Simulation summary

Calculations on Cs2K2ZnBi2 (space group R-3m) with DFT (r2SCAN) yield a bulk modulus K of 11 GPa.
With PET-MAD-S 1.6 (machine-learned potential), we obtain for Al3Ga2N3As2 (space group C2) a bulk modulus K of 127 GPa.
With DFT (r2SCAN), we obtain for LaLuO2Te (space group I4mm) a bulk modulus K of 80 GPa.
With PET-MAD-S 1.6 (machine-learned potential), we obtain for Ta3Nb2Se4 (space group Cm) a bulk modulus K of 121 GPa.
With DFT (PBEsol), we obtain for NaAgCd2In2S6 (space group Pm) a bulk modulus K of 52 GPa.
With MACE-MPA-0 (machine-learned potential), we obtain for SrAs2Se4 (space group P1) a bulk modulus K of 16 GPa.
Calculations on Y8Cu5AuZn2 (space group I4/mmm) with DFT (PBEsol) yield a bulk modulus K of 78 GPa.
Calculations on Ti2MoWGe4Si4 (space group C222) with DFT (r2SCAN) yield a bulk modulus K of 155 GPa.
With MACE-MPA-0 (machine-learned potential), we obtain for Mg3ZrCu4 (space group R-3m) a bulk modulus K of 75 GPa.
With PET-OMat-S (machine-learned potential), we obtain for V2Fe3Al (space group P4/mmm) a bulk modulus K of 186 GPa.
With SevenNet-l3i5 (machine-learned potential), we obtain for V6Cr2Mo3In (space group Immm) a bulk modulus K of 228 GPa.
Calculations on ZrMn6AlIn4Sn (space group P-6m2) with PET-OMat-S (machine-learned potential) yield a bulk modulus K of 75 GPa.